DFT results

RPBE on r2SCAN geometries predicts that dissolved Sn in TiAl3 [I4/mmm] (rich limits set by the pure elements or spontaneous vacancies, ignoring other compounds) (remark: the same calculation in r2SCAN missed its lab check; this route is in doubt) has an activation energy for Al-vacancy-mediated diffusion at equilibrium under Ti-rich conditions, referenced to the most stable site of 2.36 eV and an activation energy for Al-vacancy-mediated diffusion at equilibrium under Al-rich conditions, referenced to the most stable site of 2.88 eV.
optB86b-vdW on r2SCAN geometries gives Na dissolved in tetragonal CuAl2 [I4/mcm, #140] (chemical potentials bounded by the elemental phases or spontaneous vacancy formation, competing compounds not considered) (remark: the same calculation in r2SCAN missed its lab check; this route is in doubt) an activation energy for Al-vacancy-mediated diffusion at equilibrium under Cu-rich conditions, referenced to the most stable site of 1.54 eV and an activation energy for Al-vacancy-mediated diffusion at equilibrium under Al-rich conditions, referenced to the most stable site of 1.78 eV.
optB86b-vdW on r2SCAN geometries predicts that Co dissolved in cubic Al3Sc [Pm-3m, #221] (chemical potentials bounded by the elemental phases or spontaneous vacancy formation, competing compounds not considered) (remark: the same calculation in r2SCAN missed its lab check) has an activation energy for Al-vacancy-mediated diffusion at equilibrium under Al-rich conditions, referenced to the most stable site of 2.97 eV and an activation energy for Al-vacancy-mediated diffusion at equilibrium under Sc-rich conditions, referenced to the most stable site of 2.33 eV.